Computed values

According to PBEsol on HSE06 geometries, a Ga-on-Zr substitution next to a La-on-Zr substitution in monoclinic zirconium dioxide (charge -1, spin 1/2, about C1 symmetry, nucleus: Zr with 7 O at 2.03 to 2.37 Å, 2.14 Å from the atom with the most spin) (remark: this charge is never the stable one; the isotropic part lacks core polarization) has an anisotropic component (A∥ − A_iso)/2 of the ⁹¹Zr hyperfine tensor of -0.59 MHz.

At the HSE06 hybrid DFT level, a Sr-on-Hf substitution next to an Y-on-Hf substitution in ordered Hf₀.₅Zr₀.₅O₂ (space group Pc) (polar orthorhombic phase, Hf and Zr in alternate (001) planes, charge 0, spin 1/2, about C1 symmetry, nucleus: Zr with 7 O at 2.06 to 2.23 Å, 2.13 Å from the atom with the most spin) (remark: a lower, rearranged state exists; the isotropic part lacks core polarization) shows an anisotropic component (A∥ − A_iso)/2 of the ⁹¹Zr hyperfine tensor of -0.49 MHz.